Calculations on an O atom (bonded to 2 Ga and 1 Zn; 2.15 Å from the defect) at interstitial H (charge +1; as a hydroxyl; nearest metals Ga at 2.4 Å, In at 2.6 Å, Ga at 2.7 Å, Zn at 2.9 Å and Ga at 3.2 Å) in amorphous In-Ga-Zn oxide (In:Ga:Zn = 1:3:2) with r²SCAN (remark: not checked against measurements; a learned potential made the glass; without the cell's charged background, about 0.2 eV higher per unit of positive charge; with the core hole its sign may differ) yield an initial-state contribution to the O 1s binding energy shift from the average over O atoms in the defect-free film of 0.20 eV and an O 1s binding energy shift in the initial-state approximation, relative to the same atom without the defect of 0.25 eV. With r²SCAN, we obtain for an O atom (bonded to 4 In; 2.50 Å from the defect) at an O vacancy (charge +2; the missing O was bonded to 4 In; nearest metals In at 2.0 Å, In at 2.5 Å, In at 2.9 Å, In at 3.0 Å and Zn at 3.2 Å) in amorphous InZnO_x (In/Zn = 5/1) (remark: not checked against measurements; a learned potential made the glass; includes a lasting rearrangement of the glass; without the cell's charged background, about 0.2 eV higher per unit of positive charge; with the core hole its sign may differ) an initial-state contribution to the O 1s binding energy shift from the average over O atoms in the defect-free film of 0.45 eV and an O 1s binding energy shift in the initial-state approximation, relative to the same atom without the defect of 0.41 eV. With r²SCAN, we obtain for an O atom (of a hydroxyl; neighbours In at 2.14 Å (which has 6 O), In at 2.24 Å (6 O); H at 0.982 Å; 0.98 Å from the defect) at interstitial H (charge -1; as a hydroxyl; nearest metals In at 2.6 Å, In at 2.6 Å, In at 2.7 Å, In at 2.7 Å and In at 3.1 Å) in amorphous In-Ga oxide (In:Ga = 3:1) (remark: not checked against measurements; a learned potential made the glass; metals trap two of the electrons, and in HSE06 such forms are almost never as stable as charge +1; includes a lasting rearrangement of the glass; without the cell's charged background, about 0.2 eV higher per unit of positive charge; with the core hole its sign may differ) an initial-state contribution to the O 1s binding energy shift from the average over O atoms in the defect-free film of 0.47 eV and an O 1s binding energy shift in the initial-state approximation, relative to the same atom without the defect of 0.93 eV. Calculations on an O atom (bonded to 1 Ga and 3 Zn; 3.21 Å from the defect) at interstitial H (charge -1; as a hydroxyl; nearest metals Zn at 2.5 Å, Zn at 2.6 Å, Zn at 2.7 Å, Zn at 2.8 Å and Zn at 2.9 Å) in amorphous Ga-Zn oxide (Ga:Zn = 1:5) with r²SCAN (remark: not checked against measurements; a learned potential made the glass; metals trap two of the electrons, and in HSE06 such forms are almost never as stable as charge +1; includes a lasting rearrangement of the glass; without the cell's charged background, about 0.2 eV higher per unit of positive charge; with the core hole its sign may differ) yield an initial-state contribution to the O 1s binding energy shift from the average over O atoms in the defect-free film of 0.30 eV and an O 1s binding energy shift in the initial-state approximation, relative to the same atom without the defect of -0.19 eV. With r²SCAN, we obtain for an O atom (bonded to 4 In; 3.11 Å from the defect) at an O vacancy holding one H (charge +1; as H on metal; the missing O was bonded to 3 In; nearest metals In at 2.1 Å, In at 2.2 Å, In at 2.9 Å, In at 3.7 Å and In at 3.7 Å) in a-InGaZnO (In:Ga:Zn = 4:1:1) (remark: not checked against measurements; a learned potential made the glass; without the cell's charged background, about 0.2 eV higher per unit of positive charge; with the core hole its sign may differ) an initial-state contribution to the O 1s binding energy shift from the average over O atoms in the defect-free film of -0.37 eV and an O 1s binding energy shift in the initial-state approximation, relative to the same atom without the defect of 0.01 eV. With r²SCAN, we obtain for an O atom (bonded to 4 Zn; 3.71 Å from the defect) at an O vacancy holding two H (charge +2; as one H on metal and a hydroxyl; the missing O was bonded to 2 In and 1 Zn; nearest metals Zn at 1.9 Å, In at 2.0 Å, In at 2.0 Å, In at 3.2 Å and Zn at 3.9 Å) in amorphous InZnO_x (In/Zn = 1/2) (remark: not checked against measurements; a learned potential made the glass; without the cell's charged background, about 0.2 eV higher per unit of positive charge; with the core hole its sign may differ) an initial-state contribution to the O 1s binding energy shift from the average over O atoms in the defect-free film of 0.14 eV and an O 1s binding energy shift in the initial-state approximation, relative to the same atom without the defect of 0.04 eV. With r²SCAN, we obtain for an O atom (bonded to 2 Ga and 1 Zn; 3.94 Å from the defect) at an O vacancy (charge 0; the missing O was bonded to 1 In and 2 Ga; nearest metals In at 1.2 Å, Ga at 1.6 Å, Ga at 3.2 Å, Ga at 3.3 Å and Ga at 3.4 Å) in amorphous In-Ga-Zn oxide (In:Ga:Zn = 1:4:1) (remark: not checked against measurements; a learned potential made the glass; includes a lasting rearrangement of the glass; with the core hole its sign may differ) an initial-state contribution to the O 1s binding energy shift from the average over O atoms in the defect-free film of -0.43 eV and an O 1s binding energy shift in the initial-state approximation, relative to the same atom without the defect of -0.27 eV. Calculations on an O atom (bonded to 1 In and 2 Ga; 3.07 Å from the defect) at an O vacancy holding one H (charge +1; as H on metal; the missing O was bonded to 2 In and 2 Ga; nearest metals Ga at 2.1 Å, In at 2.2 Å, Ga at 2.4 Å, In at 2.9 Å and In at 3.4 Å) in amorphous InGaO_x (In/Ga = 1/1) with r²SCAN (remark: not checked against measurements; a learned potential made the glass; the structure isn't a minimum in HSE06; without the cell's charged background, about 0.2 eV higher per unit of positive charge; with the core hole its sign may differ) yield an initial-state contribution to the O 1s binding energy shift from the average over O atoms in the defect-free film of 0.19 eV and an O 1s binding energy shift in the initial-state approximation, relative to the same atom without the defect of 0.22 eV. With r²SCAN, we obtain for an O atom (neighbours In at 2.07 Å (which has 4 O), In at 2.14 Å (5 O), In at 2.17 Å (5 O); 2.42 Å from the defect) at an O vacancy (charge 0; the missing O was bonded to 4 In; nearest metals In at 1.8 Å, In at 2.0 Å, In at 2.4 Å, In at 2.7 Å and In at 3.9 Å) in a-InGaZnO (In:Ga:Zn = 10:1:1) (remark: not checked against measurements; a learned potential made the glass; with the core hole its sign may differ) an initial-state contribution to the O 1s binding energy shift from the average over O atoms in the defect-free film of 0.28 eV and an O 1s binding energy shift in the initial-state approximation, relative to the same atom without the defect of 0.39 eV. Calculations on an O atom (bonded to 2 In and 2 Ga; 3.64 Å from the defect) at interstitial H (charge +1; as a hydroxyl; nearest metals Ga at 2.3 Å, In at 2.6 Å, Ga at 2.8 Å, Ga at 2.8 Å and Ga at 2.9 Å) in a-InGaZnO (In:Ga:Zn = 1:2:1) with r²SCAN (remark: not checked against measurements; a learned potential made the glass; without the cell's charged background, about 0.2 eV higher per unit of positive charge; with the core hole its sign may differ) yield an initial-state contribution to the O 1s binding energy shift from the average over O atoms in the defect-free film of 0.23 eV and an O 1s binding energy shift in the initial-state approximation, relative to the same atom without the defect of 0.06 eV. With r²SCAN, we obtain for an O atom (bonded to 2 In and 2 Ga; 2.91 Å from the defect) at an O vacancy holding one H (charge -1; as H on metal; the missing O was bonded to 1 In and 2 Ga; nearest metals In at 1.5 Å, Ga at 2.1 Å, Ga at 2.1 Å, In at 3.2 Å and Ga at 3.4 Å) in amorphous InGaO_x (In/Ga = 2/1) (remark: not checked against measurements; a learned potential made the glass; the structure isn't a minimum in HSE06; it may ionize in a larger cell; metals trap two of the electrons, and in HSE06 such forms are almost never as stable as charge +1; without the cell's charged background, about 0.2 eV higher per unit of positive charge; with the core hole its sign may differ) an initial-state contribution to the O 1s binding energy shift from the average over O atoms in the defect-free film of 0.16 eV and an O 1s binding energy shift in the initial-state approximation, relative to the same atom without the defect of 0.07 eV. With r²SCAN, we obtain for an O atom (neighbours Zn at 1.89 Å (which has 4 O), Zn at 1.91 Å (4 O), In at 2.13 Å (6 O)) in a-InGaZnO (In:Ga:Zn = 1:1:2) (defect-free, quenched sample 8) (remark: not checked against measurements; a learned potential made the glass) an initial-state contribution to the O 1s binding energy shift from the average over O atoms in the defect-free film of -0.56 eV.